Calculated properties

Hg6CdCaS8 [P-42m], external pressure of 4 GPa / HSE06@PBE / computed bandgap energy: 1.1 eV